Simulation summary

Task: estimate the MACE-MPA-0 (machine-learned potential) result for Ga2 In1 La3 Pt3 (Amm2).
Answer: energy of formation -1.03 eV/atom

Task: estimate the DFT (PBEsol) result for As2 Au3 H3 La3 P1 (R3).
Answer: energy of formation -0.85 eV/atom

Task: estimate the WC result for Te6 Zr5 (P-3m1) (remark: doubtful: it includes the strain energy of another functional's geometry).
Answer: energy of formation -0.96 eV/atom

Task: estimate the DFT (r2SCAN) result for Ba1 Bi2 Hg1 Sr1 (Cmc21).
Answer: energy of formation -0.89 eV/atom

Task: estimate the MACE-MPA-0 (machine-learned potential) result for Fe2 Ni5 (C2/m).
Answer: energy of formation -0.04 eV/atom

Task: estimate the N12 result for Al2 La3 Sn2 (Immm) (remark: doubtful: it includes the strain energy of another functional's geometry).
Answer: energy of formation -0.71 eV/atom

Task: estimate the DFT (r2SCAN) result for Ag1 Ca3 Ga3 Sn2 (P-62m).
Answer: energy of formation -0.51 eV/atom

Task: estimate the DFT (PBEsol) result for ordered Mg0.2Cd0.8O (I4/mmm).
Answer: energy of formation -1.36 eV/atom

Task: estimate the DFT (r2SCAN) result for Rb4Al3InGa2 (Imm2).
Answer: energy of formation -0.13 eV/atom

Q: What does OFR2 give for LaTiO3 (lanthanum titanium trioxide) (C2/m) (remark: doubtful: it includes the strain energy of another functional's geometry)?
A: The energy of formation is -3.34 eV/atom.

Q: What does DFT (r2SCAN) give for Mg3CdCu6Si2 (P3m1)?
A: The energy of formation is -0.19 eV/atom.

Task: estimate the SevenNet-0 (machine-learned potential) result for Cd1 Na1 Rb1 Se2 (Cccm).
Answer: energy of formation -0.97 eV/atom

Task: estimate the hybrid DFT (HSE06) result for Hf4 Mo1 N6 Nb1 (Amm2).
Answer: energy of formation -1.42 eV/atom

Task: estimate the PET-MAD-S 1.6 (machine-learned potential) result for HgZnS2 (Pmn21).
Answer: energy of formation -0.61 eV/atom

Task: estimate the DFT (PBEsol) result for Fe1 Mn2 Ni2 Pd1 (P4mm).
Answer: energy of formation 0.03 eV/atom

Q: What does PET-OMat-S (machine-learned potential) give for HfTi3N4Se2 (Cm)?
A: The energy of formation is -1.39 eV/atom.

Task: estimate the DFT (PBEsol) result for Cd2 Ni3 Pd4 Pt1 Sc4 Zn2 (Fmm2).
Answer: energy of formation -0.61 eV/atom

Task: estimate the r2SCAN+rVV10 result for Bi4 In8 S1 Se3 (C222) (remark: doubtful: it includes the strain energy of another functional's geometry).
Answer: energy of formation -0.30 eV/atom

Task: estimate the r2SCAN+SOC result for Ta3Cu2Al3 (P3m1) (remark: doubtful: it includes the strain energy of another functional's geometry).
Answer: energy of formation -0.03 eV/atom

Task: estimate the PET-MAD-S 1.6 (machine-learned potential) result for Ag1 F4 La1 (P4/mmm).
Answer: energy of formation -3.35 eV/atom

Task: estimate the DFT (PBEsol) result for N2 Te3 Y4 (C2/m).
Answer: energy of formation -1.59 eV/atom

Task: estimate the DFT (r2SCAN) result for As1 Ca4 K4 P3 (I4mm).
Answer: energy of formation -0.98 eV/atom

Task: estimate the hybrid DFT (HSE06) result for Bi1 Br1 Mg1 S2 (C2/m).
Answer: energy of formation -1.03 eV/atom

Task: estimate the DFT (PBEsol) result for Cs1 Cu2 Se6 Ti2 Tl1 (Pm).
Answer: energy of formation -0.86 eV/atom